With LAK on r2SCAN geometries, we obtain for an H atom (neighbours Ga at 1.67 Å (which has 3 O), Zn at 1.89 Å (3 O); nearest O at 2.70 and 2.76 Å) at an O vacancy holding one H (charge +1; as H on metal; the missing O was bonded to 1 In, 2 Ga and 1 Zn; nearest metals Ga at 2.0 Å, Ga at 2.0 Å, Zn at 2.1 Å, In at 2.4 Å and Zn at 3.7 Å) in amorphous InGaZnO4 of low density (5.24 g/cm³) (remark: such values missed their lab check, which had only other elements; a learned potential made the glass; the structure isn't a minimum in HSE06) a NQCC C_Q for ²H of 0.064 MHz and an EFG asymmetry parameter η of 0.11.